When Co₄ScZr in F4̄3m, #216 is calculated with r2SCAN meta-GGA, the states at the Fermi level is 0.82 per eV per atom.